4H-SiC (space group P63mc), P on Si's site next to a vacancy of C, 4H polytype, charge -1, on the C site with 4 Si at 1.89 Å and the Si site with 4 C at 1.89 to 1.90 Å by r2SCAN (remark: the vacancy's electrons may be shared out unevenly) → q_Bader(Si) averaged over 2 atoms 3.2 Å from the defect center 2.71 e, q_Bader(C) averaged over 2 atoms 3.3 Å from the defect center -2.75 e, Si Bader charge (one atom, 3.7 Å from the defect center) 2.74 e, C Bader charge (one atom, 3.9 Å from the defect center) -2.71 e, q_Bader(C) averaged over 2 atoms 4.0 Å from the defect center -2.75 e, Si Bader charge (one atom, 4.5 Å from the defect center) 2.73 e
alpha-quartz SiO₂ (space group P3₂21), phosphorus–vacancy complex (P_Si–Va_O), charge +1, atom: Si with 3 O at 1.59 to 1.61 Å and 1 P at 2.42 Å, 1.2 Å from the defect by r2SCAN → ground-state Bader charge of Si 3.04 e, Δq_Bader(Si) relative to the pristine bulk -0.19 e